First-principles data

hybrid DFT (HSE06) predicts that orthorhombic MgRuZn (space group Imma, no. 74) (remark: doubtful: it includes the strain energy of another functional's geometry) has a formation energy from the elements of -0.2 eV per atom.

r2SCANh predicts that AgHg2InS4 (space group I-42m) has a computed lowest direct band-gap energy E_dir of 0.841 eV.

DFT (LDA) gives orthorhombic GeTi (space group Imm2, no. 44) (keeping the SnGe lattice) a computed bandgap of 0.0 eV.

hybrid DFT (HSE06) predicts that orthorhombic platinum digermanide (space group Pnnm, no. 58) (biaxially strained by -1% in the (001) plane) has an electronic density of states near the Fermi level (within about 0.2 eV) of 0.276 states/eV per atom, an E_strain of 3.359 meV per atom and a mean in-plane stress σ_∥ (positive = tensile) of -2.966 GPa.

HSE06+D3(BJ) gives monoclinic Nb3S8W (space group C2/m, no. 12) a formation energy from the elements of -1.1 eV per atom.

DFT (r2SCAN) predicts that monoclinic CoInSi (space group P21/m, no. 11) (+3% (010) biaxial strain, out-of-plane dimension fixed) has a minimum optical phonon frequency ω_min at the Γ point (imaginary modes negative) of 96.82 cm^-1.

DFT (r2SCAN) gives CrIr2 (space group C2/m) a bulk modulus B of 273 GPa.

DFT (r2SCAN) gives CsNaLiP (space group R3m) (remark: doubtful) a m_h* (harmonic average over directions) of 0.829 m_0.